Simulation summary

Q: What does ωB97M-V//ωB97X-D3(BJ) give for gaseous Ti(vinyl)(OMe)2 (name: dimethoxo(vinyl)titanium) (remark: not checked against measurements; a ground state's spin is unsure)?
A: The AEA is 0.38 eV.

Q: What does r2SCAN-D4//ωB97X-D3(BJ) give for gaseous SeOF2 (name: difluorooxoselenium) (remark: this method's mean absolute error is over its lab check's limit)?
A: The AEA is 2.04 eV.